Computed values

Cr5Te4Se4 (C2/m) / DFT (r2SCAN) / nearest neighbours (Cr–Se): 2.56 Å / nearest neighbours (Cr–Te): 2.65 Å
MgPt6Ge (P4/mmm) / DFT (r2SCAN) / nearest neighbours (Mg–Pt): 2.77 Å / nearest neighbours (Pt–Ge): 2.77 Å / nearest neighbours (Pt–Pt): 2.77 Å
La2MgCu (P4/mmm) / DFT (r2SCAN) / nearest neighbours (La–Cu): 3.13 Å / nearest neighbours (La–Mg): 3.49 Å
DyVB4 (Pbam) / DFT (r2SCAN) / nearest neighbours (B–B): 1.76 Å / nearest neighbours (V–B): 2.28 Å / nearest neighbours (Dy–B): 2.62 Å
Cr2CoIr (I4/mmm) / DFT (r2SCAN) / nearest neighbours (Co–Ir): 2.58 Å / nearest neighbours (Cr–Cr): 2.58 Å
Tl2CuAsO4 (P21) / DFT (r2SCAN) / nearest neighbours (As–O): 1.68 Å / nearest neighbours (Cu–O): 1.83 Å / nearest neighbours (Tl–O): 2.57 Å
Hf4FeNi (I422) / DFT (r2SCAN) / nearest neighbours (Hf–Fe): 2.70 Å / nearest neighbours (Hf–Ni): 2.70 Å
Rb2CdPH (P21/m) / r2SCAN+rVV10 / nearest neighbours (Cd–H): 1.90 Å / nearest neighbours (Cd–P): 2.52 Å / nearest neighbours (Rb–H): 2.88 Å
Pd8Ag2Al (C2/m) / DFT (r2SCAN) / nearest neighbours (Pd–Al): 2.68 Å / nearest neighbours (Pd–Pd): 2.69 Å / nearest neighbours (Pd–Ag): 2.78 Å
Ag2Ga6Al (P-6m2) / DFT (r2SCAN) / nearest neighbours (Ga–Ga): 2.62 Å / nearest neighbours (Ag–Ga): 2.87 Å / nearest neighbours (Al–Al): 2.89 Å
MnIn2AlS6 (C2/c) / DFT (r2SCAN) / nearest neighbours (Mn–S): 2.36 Å / nearest neighbours (Al–S): 2.38 Å / nearest neighbours (In–S): 2.44 Å
CuMnFeO4 (P4122) / r2SCAN+U / nearest neighbours (Mn–O): 1.94 Å / nearest neighbours (Cu–O): 1.99 Å / nearest neighbours (Fe–O): 2.03 Å
CrPt6Sn (P4/mmm) / DFT (r2SCAN) / nearest neighbours (Cr–Pt): 2.76 Å / nearest neighbours (Pt–Pt): 2.76 Å / nearest neighbours (Pt–Sn): 2.80 Å
Ca4ZrPd5 (P4/mmm) / DFT (r2SCAN) / nearest neighbours (Zr–Pd): 2.82 Å / nearest neighbours (Ca–Pd): 3.01 Å
La4AsPTe2 (P2/m) / r2SCAN+rVV10 / nearest neighbours (La–P): 3.00 Å / nearest neighbours (La–As): 3.04 Å / nearest neighbours (La–Te): 3.26 Å
Rh4PtIn5 (P4/mmm) / DFT (r2SCAN) / nearest neighbours (Rh–In): 2.77 Å / nearest neighbours (Pt–In): 2.85 Å